First-principles data

bixbyite In2O3 [Ia-3], C on O's site next to Sn on In's site, charge 0, spin 1/2, on the In site with 6 O at a mean 2.18 Å, about C1 symmetry, nucleus: In with 5 O at 2.12 to 2.29 Å and 1 C at 2.40 Å, 2.4 Å from the atom with the most spin by r²SCAN on HSE06 geometries => quadrupole coupling eQVzz/h of ¹¹⁵In 143 MHz, net spin on the atom (in its Voronoi cell) 0.060 electrons